DFT results

- gaseous MnCp(CO)(PF3), name: carbonyl(cyclopentadienyl)(trifluorophosphine)manganese: ωB97M-V//ωB97X-D3(BJ) (remark: a ground state's spin is unsure) Mn 3d character of the orbital vacated on vertical ionization 83 %, C 2p character of the orbital vacated on vertical ionization 7 %, P 3p character of the orbital vacated on vertical ionization 4 %, r_rms of the orbital vacated on vertical ionisation 1.3 angstrom